Simulation summary

AuBaCu2Pt2 in Cccm
functional: HSE
longitudinal wave velocity of the polycrystalline aggregate: 3.569 km s⁻¹
S-wave velocity of the polycrystalline material: 1.799 km s⁻¹
elastic-constant Debye temperature TD: 224.7 K

Co6ScTi5 in Immm
functional: GGA-PBEsol
longitudinal wave velocity of the polycrystalline aggregate: 5.992 km s⁻¹
S-wave velocity of the polycrystalline material: 2.911 km s⁻¹
elastic-constant Debye temperature TD: 414.1 K

AgAsLi2S3Se in Cm
functional: GGA-PBEsol
longitudinal wave velocity of the polycrystalline aggregate: 3.910 km s⁻¹
S-wave velocity of the polycrystalline material: 1.844 km s⁻¹
elastic-constant Debye temperature TD: 223.9 K

HgMgSeTe in Pm
functional: GGA-PBEsol
longitudinal wave velocity of the polycrystalline aggregate: 3.221 km s⁻¹
S-wave velocity of the polycrystalline material: 1.509 km s⁻¹
elastic-constant Debye temperature TD: 161.7 K

Co2FeSb2Sc in Pmn2_1
functional: r²SCAN
longitudinal wave velocity of the polycrystalline aggregate: 5.272 km s⁻¹
S-wave velocity of the polycrystalline material: 2.935 km s⁻¹
elastic-constant Debye temperature TD: 376.6 K

Ba3Os2P6Rh3Ru in F222
functional: GGA-PBEsol
longitudinal wave velocity of the polycrystalline aggregate: 4.747 km s⁻¹
S-wave velocity of the polycrystalline material: 2.674 km s⁻¹
elastic-constant Debye temperature TD: 329.6 K

Br4Cl4LiMn2Na3 in Pm
functional: GGA-PBEsol
longitudinal wave velocity of the polycrystalline aggregate: 3.176 km s⁻¹
S-wave velocity of the polycrystalline material: 1.816 km s⁻¹
elastic-constant Debye temperature TD: 205.6 K

FeB (iron monoboride) in Cmcm
functional: GGA-PBEsol
longitudinal wave velocity of the polycrystalline aggregate: 8.430 km s⁻¹
S-wave velocity of the polycrystalline material: 4.633 km s⁻¹
elastic-constant Debye temperature TD: 777.8 K

S4SnZn3 in P-43m
functional: PET-OMat-S (machine-learned potential)
remark: doubtful: the cell is unstable against strain in DFT
longitudinal wave velocity of the polycrystalline aggregate: 4.171 km s⁻¹
S-wave velocity of the polycrystalline material: 1.534 km s⁻¹
elastic-constant Debye temperature TD: 181.1 K

BaMgGe in P213
functional: SevenNet-l3i5 (machine-learned potential)
longitudinal wave velocity of the polycrystalline aggregate: 3.733 km s⁻¹
S-wave velocity of the polycrystalline material: 2.035 km s⁻¹
elastic-constant Debye temperature TD: 207.2 K

AlAs3In4P2 in Cm
functional: GGA-PBEsol
longitudinal wave velocity of the polycrystalline aggregate: 4.594 km s⁻¹
S-wave velocity of the polycrystalline material: 2.506 km s⁻¹
elastic-constant Debye temperature TD: 281.4 K

Ge2MgO8Zn3 in R-3m
functional: GGA-PBEsol
longitudinal wave velocity of the polycrystalline aggregate: 7.068 km s⁻¹
S-wave velocity of the polycrystalline material: 3.657 km s⁻¹
elastic-constant Debye temperature TD: 560.2 K